Calculated properties

Formula	Symmetry	System	Functional	Remark	Electron affinity [eV]
La2OSe2 (100)	No. 36	d_slab = 8.3 Å	vdW-DF3-opt2	-	2.84
InSSb3Te5	No. 8	isolated sheet, number of layers: 3	PBEsol+D3	doubtful	4.96
ordered HgS0.5Se0.5 (110)	No. 122	d_slab = 10.6 Å	DFT (r2SCAN)	-	4.96
CdSe3Zn2	-	Zn_Cd^{0} center in a sheet, 36-site supercell	DFT-PBEsol	-	3.83
CdMgSSe (010)	No. 6	d_slab = 6.2 Å	hybrid DFT (HSE06)	-	3.39
ordered Sn0.8Ge0.2Te (11-20)	No. 166	d_slab = 6.6 Å	hybrid DFT (HSE06)	doubtful: the cells may differ in a second way, such as a distortion that only some of them made, so their differences needn't come from the stated change	4.27
Al2AsInP2	-	thin film exposing the (100) face, ca. 8 Å thick, in the ordered crystal's own setting, outermost As sites occupied by N	hybrid DFT (HSE06)	-	4.52
C2CsN5 (001)	No. 15	d_slab = 9.0 Å	DFT (r2SCAN)	-	1.99
HfPtSe8Sn2	No. 8	isolated sheet, 1 monolayer	r²SCAN+rVV10	-	4.88
Br2CaH2O2Pb (010)	No. 8	d_slab = 7.8 Å	DFT (r2SCAN)	-	2.25
S3Sc2 (010)	No. 15	d_slab = 10.8 Å	WC	-	4.21
Cl2FRb (010)	No. 8	d_slab = 6.9 Å	GAM	-	3.44